Simulation summary

## Ag<sub>2</sub>TeS<sub>3</sub> (space group Cc)
vdW-DF2 results
remark: doubtful: it includes the strain energy of another functional's geometry
formation energy: -0.11 eV atom⁻¹

## Al<sub>6</sub>P<sub>5</sub>Sb (space group P3m1)
PET-MAD-S 1.6 (machine-learned potential) results
formation energy: -0.61 eV atom⁻¹

## Zr5Ti2N7 (space group R-3m)
DFT (PBEsol) results
formation energy: -1.89 eV atom⁻¹

## alpha-Sr<sub>2</sub>CrO<sub>4</sub>
DFT (r2SCAN) results
formation energy: -2.81 eV atom⁻¹

## CdHgOSe (space group Pca2<sub>1</sub>)
GAM results
remark: doubtful: it includes the strain energy of another functional's geometry
formation energy: -0.35 eV atom⁻¹

## V<sub>2</sub>NiPt<sub>3</sub>Si<sub>6</sub> (space group Fmm2)
optPBE-vdW results
remark: doubtful: it includes the strain energy of another functional's geometry
formation energy: -0.30 eV atom⁻¹

## Hf<sub>3</sub>Zr<sub>2</sub>TiAg<sub>6</sub> (space group Cmm2)
hybrid DFT (HSE06) results
formation energy: -0.09 eV atom⁻¹

## Pd8NiPt3 (space group P1)
SevenNet-l3i5 (machine-learned potential) results
formation energy: 0.00 eV atom⁻¹

## MnP-type NiSi (space group Pnma)
DFT (PBEsol) results
formation energy: -0.59 eV atom⁻¹
experimental value: formation enthalpy = -20.5 kcal/mol (298 K, listed as formation energy)

## Li<sub>2</sub>CdSiS<sub>4</sub> (space group I-4)
DFT (PBEsol) results
formation energy: -1.00 eV atom⁻¹

## Ag4Al3GaTe8 (space group P1)
r2SCAN-L results
remark: doubtful: it includes the strain energy of another functional's geometry
formation energy: -0.35 eV atom⁻¹

## padmaite (PdBiSe)
r2SCAN+SOC results
remark: doubtful: it includes the strain energy of another functional's geometry
formation energy: -0.37 eV atom⁻¹

## Cu2AlTeSe2 (space group Cmc21)
MACE-MPA-0 (machine-learned potential) results
formation energy: -0.38 eV atom⁻¹

## LaY<sub>2</sub>Ni<sub>9</sub> (space group R-3m)
DFT (r2SCAN) results
formation energy: -0.33 eV atom⁻¹

## ZnCdSn<sub>2</sub>O<sub>6</sub> (space group R3)
SevenNet-0 (machine-learned potential) results
formation energy: -1.49 eV atom⁻¹

## CaSn2O3 (space group Pnma)
SevenNet-0+D3(BJ) (machine-learned potential) results
formation energy: -1.95 eV atom⁻¹